Simulation summary

BiSbI6 (C2); r2SCAN+rVV10 shifted to the HSE06 gap; refractive index extrapolated to infinite wavelength 2.69; ion-clamped dielectric constant 7.21; refractive index at 589 nm 3.07; Δn(λ → ∞) 0.057; Δn(589 nm) 0.125; absorption threshold for vertical transitions at α = 1 μm⁻¹ 2.66 eV
Ca3Ni4As4 (Pmmm); r²SCAN; first-neighbor distance r(Ni–As) 2.25 Å; first-neighbor distance r(Ca–As) 3.01 Å; first-neighbor distance r(Ca–Ni) 3.07 Å
AgBiCr4O14 (I4); r²SCAN; calculated density 4.24 g/cm^3
Mg5Sn6 (Immm); r²SCAN; average QTAIM atomic volume of Mg 7.6 Å^3; average QTAIM atomic volume of Sn 38.8 Å^3